First-principles data

formula & symmetry & case & method & remark & result \\
\hline
Mn segregant at the Ta-terminated Cu(111)/WC-type TaN(0001) coincidence interface & - & substituting on the most compressed Cu site, one solute atom per 0.66 nm², matched at 4:3 surface cells, rotated by 30°, TaN strained by -0.6% and -0.6% & r²SCAN & not checked against measurements; an idealized interface, with no sites tried inside the TaN & solute segregation energy, referenced to a substitutional site in bulk Cu (negative values favour segregation) -0.04 eV \\
the reaction CH3C(CH2)NC(CH3)NC(CH2)CH2* → CH2C(CH2)NC(CH3)NC(CH2)CH2* + H* on Ni-terminated δ-Ni2Si(100) (axes b < a < c) & - & - & rev-vdW-DF2 & - & d(C–H) at the transition state for the bond being cleaved 1.61 Å; magnitude of the imaginary frequency at the transition state in the rigid-slab approximation 779 cm-1; net Bader charge of the adsorbate at the transition state -1.19 e; ZPE difference between transition state and initial state -0.16 eV \\
Fe cluster with 5 atoms on Ru(0001) & - & unreacted with the surface & r2SCAN+rVV10 & this method missed its lab check; the program warned about an electronic state; its magnetic state differs between methods & energy of the heaped or upright form less the flat-lying form 1.21 eV \\
perovskite BaTiO3 & - & (111) film clamped to the lattice of SrRuO3, space group R3m, pseudocubic axes a ≤ b ≤ c & GGA-PBEsol & not checked against measurements & a-axis length 3.945 Å; lattice constant b 3.945 Å; c-axis length 3.945 Å; V per formula unit 61.35 Å³; average cation–anion–cation bond angle between linked octahedra 173.9 deg; maximum angular distortion of the unit cell from 90° 1.3 deg \\
BaGa2H2 & P-3m1 & r2SCAN structure & r2SCAN + SOC & its Fermi surface is small, so slight doping could change this greatly & product of bulk resistivity and electron mean free path for current along a, with constant mean free path 169 ×10⁻¹⁶ Ω m²; (ρ₀λ)_c, constant mean free path 235 ×10⁻¹⁶ Ω m²; constant-mean-free-path ρλ (harmonic mean over the three principal axes) 186 ×10⁻¹⁶ Ω m² \\
amorphous InGaZnO4 of low density (5.53 g/cm³) & - & Ga atom (bonded to 4 O; 3.32 Å from the defect) at an O vacancy (charge +2; the missing O was bonded to 1 In, 1 Ga and 1 Zn; nearest metals Ga at 2.0 Å, Zn at 2.1 Å, In at 2.3 Å, Ga at 2.6 Å and Ga at 3.3 Å) & HSE06 on r2SCAN geometries & such values missed their lab check; a learned potential made the glass; includes a lasting rearrangement of the glass & NQCC C_Q for Ga-71 27.0 MHz \\
interstitial H in non-crystalline Ga$_2$O$_3$ & - & charge -1, as a hydroxyl whose O is bonded to Ga at 1.93 Å, Ga at 1.96 Å, with the next O 1.54 Å from H & r²SCAN & a learned potential made the glass; this method's wavenumbers just missed their lab check & O-H stretching mode frequency (harmonic) 3294 cm-1; O–H bond length 0.981 Å; q$_{Bader}$(H) 0.62 e \\
O-terminated TiN(111) (1 ML of O on the sites of the next N layer, with H on one third of the O atoms) & - & surface O atom (bonded to 3 Ti; accepting an H bond from N; 0.1 Å below the adsorbate-free surface's top heavy atom) beside reacted HNMe2 (turned into C2H8N (with H from the slab, with no bond to the surface)), coverage 1.08 per nm² & RPBE ΔSCF on r2SCAN+rVV10 geometries & its lab check passed, but had no case like this; an idealized termination; other products may be lower; the hole is probably overscreened in this small cell & O 1s binding energy (referenced to the Fermi level, calibrated to one measured line) 530.25 eV \\
a-Al$_2$O$_3$ with an OH site density of 7.2 sites/nm² & - & reaction O-H* + B2H6 → O-B2H5* + H2, 1.11 nm² cell & ωB97M-V//r2SCAN+rVV10 & r2SCAN+rVV10 missed its lab check on barriers; a higher saddle may lie on the way; includes a surface proton's move; one patch of a glass that a learned potential made; other bonds change too; the slab has a lower form & transition-state energy relative to the adsorbed state 0.94 eV \\
α-quartz SiO$_2$ & P3$_2$21 & oxygen divacancy (VO–VO), charge -1, spin 1/2, about C2 symmetry, nucleus: O with 2 Si at 1.62 Å, 6.03 Å from the atom with the most spin, mean of 2 alike & HSE & - & ¹⁷O hyperfine coupling (A$_{xx}$ + A$_{yy}$ + A$_{zz}$)/3 -4.01 MHz; b(¹⁷O) in A∥ = a + 2b -0.15 MHz; ¹⁷O NQCC -5.56 MHz; asymmetry of the EFG tensor 0.16; site spin magnetisation (Voronoi-cell integration) 0.002 electrons \\
Zn substituting for Al at the Σ5 (210)[001] symmetric tilt grain boundary in L12 Al$_3$Sc & - & 0.89 solute atoms per nm² & r²SCAN & not checked against measurements & segregation energy at the most favorable site relative to the corresponding bulk Al$_3$Sc site, negative if segregating -0.31 eV \\
CH$_4$ on Si$_{0.5}$Ge$_{0.5}$(100)-(2×1):H, one H on every dimer atom & - & coverage 0.82 per nm², intact & ωB97M-V//r2SCAN+rVV10 & not checked against measurements; one random arrangement of the alloy & adsorption energy (negative if bound) -0.17 eV \\